Simulation summary

When the surface reaction CF(ad) → C(ad) + F(ad) on Ru(0001) with coadsorbed carbon at 3.9 atoms/nm² (1.02 nm² cell) is calculated with harmonic transition-state theory on rev-vdW-DF2 (remark: this method missed its lab check on clean surfaces' barriers; the layer rearranges into a higher form than its reference, and a lower one may exist; the search may have missed a lower arrangement of the layer), the base-10 logarithm of the forward reaction rate constant in s⁻¹ at 200 °C is -1.2, the base-10 logarithm of the forward reaction rate constant in s⁻¹ at 300 °C is 1.3, the base-10 logarithm of the forward reaction rate constant in s⁻¹ at 400 °C is 3.0 and the log10(k_rev/s⁻¹) at 300 °C, per site at unit coverages is 3.7. We ran harmonic transition-state theory on RPBE//rev-vdW-DF2 on the reaction CH2CCHC* → CH2C* + CHC* on Ir(111) precovered with 3.9 O per nm² (1.03 nm² cell) and found that its base-10 logarithm of the forward reaction rate constant in s⁻¹ at 200 °C is -0.9, its base-10 logarithm of the forward reaction rate constant in s⁻¹ at 300 °C is 1.7, its base-10 logarithm of the forward reaction rate constant in s⁻¹ at 400 °C is 3.5 and its log10(k_rev/s⁻¹) at 300 °C, per site at unit coverages is 4.4. When the reaction CCHCCCHCHCC* → CHCCCHCHCC* + C* on Rh(100) is calculated with harmonic transition-state theory on RPBE//rev-vdW-DF2 (remark: close to its periodic image, so may depend on the cell's size), the base-10 logarithm of the forward reaction rate constant in s⁻¹ at 200 °C is -0.7, the base-10 logarithm of the forward reaction rate constant in s⁻¹ at 300 °C is 1.6, the base-10 logarithm of the forward reaction rate constant in s⁻¹ at 400 °C is 3.3 and the log10(k_rev/s⁻¹) at 300 °C, per site at unit coverages is -1.7. We ran harmonic transition-state theory on rev-vdW-DF2 on the reaction AlH(iPr-amd)* → Al(iPr-amd)* + H* on Al-terminated NiAl(100) (iPr-amd: N,N'-diisopropylacetamidinate) (remark: this method missed its lab check on barriers) and found that its base-10 logarithm of the forward reaction rate constant in s⁻¹ at 200 °C is 1.2, its base-10 logarithm of the forward reaction rate constant in s⁻¹ at 300 °C is 3.4, its base-10 logarithm of the forward reaction rate constant in s⁻¹ at 400 °C is 5.0 and its log10(k_rev/s⁻¹) at 300 °C, per site at unit coverages is 3.3. We ran harmonic transition-state theory on RPBE//rev-vdW-DF2 on the reaction CH3N* → CH3* + N* on Al/Ru-terminated RuAl(110) and found that its base-10 logarithm of the forward reaction rate constant in s⁻¹ at 200 °C is -2.4, its base-10 logarithm of the forward reaction rate constant in s⁻¹ at 300 °C is 0.3, its base-10 logarithm of the forward reaction rate constant in s⁻¹ at 400 °C is 2.3 and its log10(k_rev/s⁻¹) at 300 °C, per site at unit coverages is 0.6. We ran harmonic transition-state theory on r²SCAN+rVV10//rev-vdW-DF2 on CH2NH2* → CHNH2* + H* on Al/Cu-terminated θ-CuAl2(101) (remark: the same calculation in rev-vdW-DF2 missed its lab check on barriers) and found that its base-10 logarithm of the forward reaction rate constant in s⁻¹ at 200 °C is 0.7, its base-10 logarithm of the forward reaction rate constant in s⁻¹ at 300 °C is 2.8, its base-10 logarithm of the forward reaction rate constant in s⁻¹ at 400 °C is 4.3 and its log10(k_rev/s⁻¹) at 300 °C, per site at unit coverages is 6.3. We ran harmonic transition-state theory on optB88-vdW//rev-vdW-DF2 on (CH3)3CNH2* → (CH3)3CNH* + H* on Mo(110) already carrying 3.6 × 10¹⁴ PF3/cm² (1.12 nm² cell) (remark: the same calculation in rev-vdW-DF2 missed its lab check on clean surfaces' barriers; may be too fast, as any rise to the separated fragments isn't counted) and found that its base-10 logarithm of the forward reaction rate constant in s⁻¹ at 200 °C is 4.4, its base-10 logarithm of the forward reaction rate constant in s⁻¹ at 300 °C is 5.9 and its base-10 logarithm of the forward reaction rate constant in s⁻¹ at 400 °C is 6.9.